compound; space group; system; method; remark; specific surface energy [J/m²]
Ta8MoGa2Ge; Cccm; (041) surface; r²SCAN; -; 2.26
MgBe₄Se₅ (120) surface; No. 82; -; r2SCAN+rVV10; -; 0.64
KSc3Te4; R-3m; (10-17) surface; r²SCAN; perhaps lowered by a distortion; 0.50
Zn₂IBr₅ (111̄) surface; No. 5; -; r²SCAN; may be polar; 0.24
Mg₄Se₃S (101̄4) surface; No. 160; -; r2SCAN+rVV10; -; 0.71
Y₅GeS₄ (130) surface; No. 87; -; GGA-PBEsol; -; 0.74
Bi2Nb8O7; I4/mmm; (001) surface; r²SCAN; -; 0.10
OF₂ (211) surface; No. 41; -; r²SCAN; -; 0.03